Within PBEsol, Ca4Ga2Al (space group R-3m) (remark: without LO-TO splitting) is found to have a highest zone-center phonon frequency of 236 cm-1.
SrGeSSe (space group P4/mmm) was studied in PBEsol (remark: without LO-TO splitting), where its highest zone-center phonon frequency equals 275 cm-1.
Within PBEsol, TaFeF6 (space group Fm-3m) (uniaxial [001] strain of +1%) (remark: without LO-TO splitting) is found to have a highest zone-center phonon frequency of 577 cm-1.
Rb3InH6 (space group Fm-3m) was studied in r2SCAN (remark: without LO-TO splitting), where its highest zone-center phonon frequency equals 1482 cm-1.
ordered SrBr0.75Cl1.25 (space group Pm) (strained +3.6% in shear between [100] and [010]) was studied in PBEsol (remark: without LO-TO splitting), where its highest zone-center phonon frequency equals 202 cm-1.
ZnAu2Sn (space group Fm-3m) was studied in PET-OMat-S (machine-learned potential) (remark: without LO-TO splitting), where its highest zone-center phonon frequency equals 89 cm-1.
Within r2SCAN, LaTiPt2Zn (space group I-4m2) (+1.5% biaxial strain in the (100) plane) (remark: without LO-TO splitting) is found to have a highest zone-center phonon frequency of 224 cm-1.
AuNi2 (space group I4/mmm) was studied in HSE06 (remark: doubtful: it relaxed to a cell whose proportions differ from the given one's by over 8%; without LO-TO splitting), where its highest zone-center phonon frequency equals 244 cm-1.
PtFe5 (space group Cmmm) was studied in PET-OMat-S (machine-learned potential) (remark: without LO-TO splitting), where its highest zone-center phonon frequency equals 278 cm-1.
Bi3GaHf2 (space group P-4m2) ((001) in-plane biaxial strain of -3%) was studied in PBEsol (remark: without LO-TO splitting), where its highest zone-center phonon frequency equals 202 cm-1.
VRb2I3F (space group Immm) was studied in r2SCAN (remark: without LO-TO splitting), where its highest zone-center phonon frequency equals 292 cm-1.
Within HSE06, Mn2CaP2 (space group P-3m1) (uniaxial [0001] strain of +0.75%) (remark: doubtful; without LO-TO splitting) is found to have a highest zone-center phonon frequency of 274 cm-1.
Within rVV10, ScCsS2 (space group P6_3/mmc) (uniaxial [1-100] strain of -1.5%) (remark: without LO-TO splitting) is found to have a highest zone-center phonon frequency of 352 cm-1.
Within HISS, Li3Ca2 (space group P-3m1) (remark: without LO-TO splitting) is found to have a highest zone-center phonon frequency of 383 cm-1.
Within PBEsol, AgAuNb (space group Cmme) (remark: without LO-TO splitting) is found to have a highest zone-center phonon frequency of 247 cm-1.
TaMo5 (space group Cmmm) was studied in PBEsol (remark: without LO-TO splitting), where its highest zone-center phonon frequency equals 271 cm-1.
Within SevenNet-l3i5 (machine-learned potential), ordered Cd0.2Hg0.8Se0.2Te0.8 (space group R3m) (ε_biax = +4.5% in the (11-20) plane, all other strains zero) (remark: without LO-TO splitting) is found to have a highest zone-center phonon frequency of 147 cm-1.
D03 GaFe3 (P = 2 GPa) was studied in r2SCAN (remark: without LO-TO splitting), where its highest zone-center phonon frequency equals 295 cm-1.
Within PBEsol, AlRuSc2 (space group Fm-3m) (remark: without LO-TO splitting) is found to have a highest zone-center phonon frequency of 322 cm-1.
Ga5PAs3Sb (space group Imm2) was studied in r2SCAN (remark: without LO-TO splitting), where its highest zone-center phonon frequency equals 347 cm-1.
Within PBEsol, Ca2SSe (space group R-3m) (-1.5% biaxial strain in the (0001) plane) (remark: without LO-TO splitting) is found to have a highest zone-center phonon frequency of 272 cm-1.
Within PET-OMAD-S (machine-learned potential), Cu2TiMg (space group Fm-3m) (remark: without LO-TO splitting) is found to have a highest zone-center phonon frequency of 304 cm-1.
Within WC, InCl (space group P6_3/mmc) (remark: without LO-TO splitting) is found to have a highest zone-center phonon frequency of 96 cm-1.
Within PET-OMAD-S (machine-learned potential), TiZr5N6 (space group P-3m1) (remark: without LO-TO splitting) is found to have a highest zone-center phonon frequency of 538 cm-1.